Calculated properties

When SrCaCo4O8 (space group Imm2) is calculated with PBE+U, the volume is 13.7 Å^3/atom.
We ran PET-MAD-S 1.6 (machine-learned potential) on ScInN$_{2}$ (space group Pmmn) and found that its Hill-averaged shear modulus G$_{H}$ is 117.2 GPa, its Hill-averaged Young's modulus is 292.2 GPa, its Hill-averaged Poisson ratio is 0.247, its polycrystalline longitudinal sound velocity is 7.304 km/s, its S-wave velocity of the polycrystalline material is 4.234 km/s and its Debye temperature derived from elastic moduli is 612.3 K.
We ran PBE on lanthanum hafnium oxide pyrochlore and found that its volume is 14.4 Å^3/atom.
When a 2D sheet of PbS (lead sulphide) is calculated with HSE06, the valence band maximum below the vacuum level is 4.68 eV.
When TiNiSi$_{2}$ (space group P4/mmm) is calculated with LDA, the volume is 12.2 Å^3/atom.
We ran PBEsol on Al₄GaInN₆ (space group Cm, monoclinic) (+0.8% (100) biaxial strain) and found that its longest In bond length in the first coordination shell is 2.130 Å and its strain perpendicular to the (100) plane is -0.624 %.
When wurtzite ZnS (space group P63mc) is calculated with revPBE+D3(BJ), the enthalpy of formation is -0.88 eV/atom. In the lab, ZnS (β, F-43m) shows a formation enthalpy of -203 kJ/mol.
When a 2D sheet of Sc$_{2}$Se$_{2}$Te (isotropic in-plane strain of +2.4%) is calculated with PBEsol, the electron affinity χ is 4.62 eV.
When Al2 Ga1 In1 N4 (space group P-42m, tetragonal) (-0.5% (001) biaxial strain) is calculated with PBE0, the theoretical direct band gap is 3.852 eV.
When a sheet of CdZnF4 is calculated with rSCAN, the electron affinity χ is 4.49 eV.
We ran PBE+U on Li$_{5}$MnF$_{8}$ (space group Cmmm) and found that its enthalpy of formation is -3.05 eV/atom.
When RhCu (space group Pm-3m) (at a pressure of 12 GPa) is calculated with LDA, the average DOS within approximately ±0.2 eV of the Fermi level is 1.833 states/eV per atom, the mean magnitude of the group velocity on the Fermi surface is 2.892 10⁵ m/s and the relative enthalpy ΔH vs. the Cmmm polymorph is -2.610 meV per atom.